Computed values

[r²SCAN] ordered Hf0.5Ti0.5Rh(1 0 1) surface in I4/mmm, no. 139: γ_surf = 1.8 J m-2
[r²SCAN] SrCeGd11Cu3O24(0 1 -1) surface in P1, no. 1 (remark: may be polar): γ_surf = 0.9 J m-2
[r²SCAN] Co23OsPt8(0 1 1) surface in Amm2, no. 38: γ_surf = 2.1 J m-2
[r²SCAN] TiNb3Re2B4 in Cmcm, (021) surface: γ_surf = 3.5 J m-2
[r²SCAN] Li4SrO(1 0 1) surface in Pmmm, no. 47: γ_surf = 0.4 J m-2
[r²SCAN] Ni4GaGe(1 2 0) surface in Pmn21, no. 31, nonmagnetic calculation: γ_surf = 1.7 J m-2
[r²SCAN] ordered In0.25Al0.75N(1 0 0) surface in Pmn21, no. 31: γ_surf = 2.2 J m-2
[r²SCAN] LuScMg4Rh4 in Amm2, (122) surface: γ_surf = 1.3 J m-2
[r²SCAN] V2W(0 0 1) surface in Fmmm, no. 69: γ_surf = 3.0 J m-2
[r²SCAN] Pt2GaO6(2 1 0) surface in P42/mnm, no. 136: γ_surf = 1.8 J m-2
[r²SCAN] ScIr2Al(3 3 1) surface in Fm-3m, no. 225: γ_surf = 2.4 J m-2
[r²SCAN] Y11AgTa4O28(1 0 0) surface in P2, no. 3: γ_surf = 1.2 J m-2
[r²SCAN] ScTiN2(10-13) surface in P63/mmc, no. 194: γ_surf = 2.1 J m-2
[r2SCAN+rVV10] RaB2O4(0 0 1) surface in Pbcn, no. 60: γ_surf = 0.4 J m-2
[r²SCAN] Y3GaS2(1 3 0) surface in Immm, no. 71: γ_surf = 0.8 J m-2
[r2SCAN+rVV10] Rb2In2Te3Se(1 0 0) surface in Fmm2, no. 42 (remark: may be polar): γ_surf = 0.8 J m-2